Task: estimate the r²SCAN result for a two-dimensional (2D) nanosheet of Ga6Te3Se2S (remark: doubtful: it includes the strain energy of another functional's geometry).
Answer: mixing energy relative to isostructural Ga2TeSe and Ga2TeS sheets -1.800 meV/atom